Q: What does DFT-r2SCAN give for SrZnCdF6 (P312) (remark: without LO-TO splitting)?
A: The top optical phonon is 431 cm-1.

Q: What does DFT-PBEsol give for TiPtSi (F-43m) (at 4 GPa) (remark: without LO-TO splitting)?
A: The top optical phonon is 308 cm-1.